{"formula": "InP", "case": "Cr atom occupying an In lattice site (CrIn)", "xc": "DD-RSH-CAM", "remark": "this charge state isn't settled", "shortest Cr–P bond length, q = +1 [Å]": 2.42, "Cr off-site displacement, q = +1 [Å]": 0.11, "shortest Cr–P bond length, q = 0 [Å]": 2.41, "Cr off-site displacement, q = 0 [Å]": 0.06, "shortest Cr–P bond length, q = -1 [Å]": 2.45, "Cr off-site displacement, q = -1 [Å]": 0.03}